Calculated properties

crystal  symmetry  case  functional  remark  result  expt.
ordered RuAl₀.₇₅In₂.₂₅  No. 1  under biaxial strain of +1.2% in the (001) plane  hybrid DFT (HSE06)  -  calculated E_g 0.3 eV  -
ordered In₀.₂₅Al₀.₇₅Sb  No. 156  -  DFT (PBEsol)  -  formation energy -0.1 eV/atom  -
C₄GeMoW₂  No. 156  under biaxial strain of +1% in the (112̄0) plane, other dimensions fixed  PET-OMat-S (machine-learned potential)  -  lowest zone-centre optic mode frequency (negative when imaginary) 46.74 cm⁻¹  -
AgAl₃Ga₂Mg₃  No. 189  -  DFT (PBEsol)  without LO-TO splitting  highest phonon wavenumber at q = 0 (without LO–TO splitting) 287 cm⁻¹  -
As₄BiGa₅  No. 44  -  PBEsol0  -  calculated smallest direct gap 0.619 eV  -
orthorhombic indium vanadate  -  under biaxial strain of +0.75% in the (100) plane  PET-MAD-S 1.6+D3(BJ) (machine-learned potential)  -  strain energy E_s 0.558 meV per atom; ⟨σ_∥⟩ (tension positive) 0.896 GPa  -
ferroelectric lithium tantalate  -  under biaxial strain of +1.6% in the (101̄0) plane  evGW0@r2SCAN  -  calculated E_g 5.8 eV  unstrained LiTaO3 (R3c): band gap 4.7 eV
rhombohedral graphite (carbon)  No. 166  +1% strain applied along the [112̄0] axis  r2SCAN+rVV10  -  calculated E_g 0.0 eV  unstrained C (diamond, Fd-3m): band gap 5.33 eV (indirect)